r²SCAN run on K₂Cu₂STe (No. 38), at the lattice parameters of Rb₂Cu₂STe finished: mean electron effective mass = 0.39 electron masses
HSEsol+SOC run on Zr₃Pt₂NiGe₃ (No. 156), at the lattice parameters of Ti₃Pt₂NiGe₃ finished: mean electron effective mass = 0.95 electron masses
r²SCAN run on Mg₅HgS₄Se₂ (No. 156), -4.5% biaxial strain parallel to (112̄0), zero out-of-plane strain finished: mean electron effective mass = 0.28 electron masses
PBEsol run on Cd₂Zn₅S₅Se₂ (No. 160) finished: mean electron effective mass = 0.13 electron masses
LDA run on ZrPtS4 (P2/m) finished: mean electron effective mass = 0.42 electron masses
SCAN+rVV10 run on AgSbF6 (Fm-3m) finished: mean electron effective mass = 0.58 electron masses
HSE06 run on Li₂HgGeS₂Se₂ (No. 42), under biaxial strain of -2% in the (001) plane finished: mean electron effective mass = 0.20 electron masses
MS-B86bl run on C₄H₃BrN₂ (No. 14), at a pressure of 3 GPa finished: mean electron effective mass = 3.15 electron masses
vdW-DF2 run on Ca₄TiSiO₈ (No. 65) (remark: doubtful) finished: mean electron effective mass = 1.18 electron masses
r²SCAN run on NiCu2Mn2O6 (R3) finished: mean electron effective mass = 1.24 electron masses
r²SCAN run on MgBeZn₄S₆ (No. 8) finished: mean electron effective mass = 0.25 electron masses
HSE06 run on Cs4RbAuO2Te (P4/mmm) (remark: doubtful) finished: mean electron effective mass = 0.56 electron masses